{"compound": "ZnInGaO4 (indium gallium zinc oxide)", "space_group": "R3m, rhombohedral", "system": "substitutional Er on the In site", "method": "DD-RSH-CAM", "remark": "this charge state isn't settled", "nearest-neighbour distance dNN of Er (neighbour: O), charge +2 [Å]": 2.14, "Er displacement from the ideal lattice site, charge state +2 [Å]": 0.38}